Computed values

Compound & Case & Theory & Remark & Work of separation between the interfacial Cu layer and the rest of the Cu [J/m²] \\
\hline
coincidence interface of Cu(111) with Ta-terminated trigonal Ta2N(0001) & matched at 13:9 surface cells, rotated by 13.9°, Ta2N strained by -1.2% and -1.2% & PBEsol & not checked against measurements; an idealized interface & 3.04 \\
the coincidence interface of Cu(111) with O-terminated α-Al2O3(0001) & matched at 13:4 surface cells, rotated by 13.9°, Al2O3 strained by -4.2% and -4.2% & r2SCAN & not checked against measurements; an idealized interface; the partner is strained, as a thick film wouldn't be; the bare oxygen-rich face may have a lower form & 3.16 \\
the coherent interface of Cu(111) with Ru(0001) & matched at 1:1 surface cells, rotated by 0°, Ru strained by -6.5% and -6.5% & r2SCAN+rVV10 & not checked against measurements; an idealized interface; the partner is strained, as a thick film wouldn't be; a lower structure may exist; the partner has distorted & 3.60 \\
coincidence interface of Cu(111) with N-terminated TiN(111) & matched at 4:3 surface cells, rotated by 30°, TiN strained by -2.4% and -2.4% & r2SCAN & not checked against measurements; an idealized interface & 3.47 \\
coincidence interface of Cu(111) with O-terminated α-quartz SiO2(0001) & matched at 4:1 surface cells, rotated by 0°, SiO2 strained by 2.8% and 2.8% & r2SCAN+rVV10 & not checked against measurements; an idealized interface; the bare oxygen-rich face may have a lower form; the clean interface may be only metastable & 3.70 \\
the coincidence interface of Cu(111) with Mo(110) & matched at 10:8 surface cells, rotated by 5.3°, Mo strained by 0.3% and -1.7% & r2SCAN & not checked against measurements; an idealized interface & 3.09 \\